Task: estimate the HISS result for the hexagonal Mg3Y3Cu2Ga (10-10) surface (space group P-62m, no. 189) (12.9 Å thick film) (remark: doubtful: it includes the strain energy of another functional's geometry).
Answer: surface energy σ 1.27 J m-2

Task: estimate the DFT (PBEsol) result for the (101) surface of Sc5Zn4Al (space group P4/mmm) (13.0 Å film).
Answer: surface energy σ 1.67 J m-2

Q: What does r²SCAN+SOC give for the orthorhombic Pd3Se (100) surface (space group Cmcm, no. 63) (3.8 Å thick film) (remark: doubtful: it includes the strain energy of another functional's geometry)?
A: The surface energy σ is 1.41 J m-2.

Q: What does MS-PBEl give for the (010) surface of BaPbHgO2Br2 (space group Cm) (10.3 Å film) (remark: doubtful: it includes the strain energy of another functional's geometry)?
A: The surface energy σ is 0.23 J m-2.

Task: estimate the r²SCAN+SOC result for the tetragonal TiTa8 (100) surface (space group I4/mmm, no. 139) (14.7 Å thick film) (remark: doubtful: it includes the strain energy of another functional's geometry).
Answer: surface energy σ 2.71 J m-2

Q: What does DFT-LDA give for the orthorhombic NiCu3 (001) surface (space group Pmmn, no. 59) (8.6 Å thick film) (remark: doubtful: it includes the strain energy of another functional's geometry)?
A: The surface energy σ is 1.98 J m-2.

Task: estimate the DFT (PBEsol) result for the (110) surface of HfZr2TiN4 (space group P4mm) (9.0 Å film).
Answer: surface energy σ 1.59 J m-2

Task: estimate the r²SCAN+rVV10 result for the (001) surface of low cristobalite (SiO2) (5.3 Å thick film) (remark: doubtful: it includes the strain energy of another functional's geometry).
Answer: surface energy σ 2.22 J m-2
Measurements on SiO2 (phase not stated) find a mean surface energy of 0.287 J/m².